Q: What does r2SCAN+rVV10 give for a Bi adatom on W(100) (remark: the slab's magnetism may be an artefact)?
A: The minimum adatom–W distance in the ground-state adsorption geometry is 2.90 angstrom, the height h at the preferred adsorption site, above the top atom of the clean surface is 1.78 angstrom, the Bader charge in the ground-state adsorption site is -0.45 e and the absolute Hirshfeld spin moment of the adatom at its most stable site is 0.00 Bohr magnetons.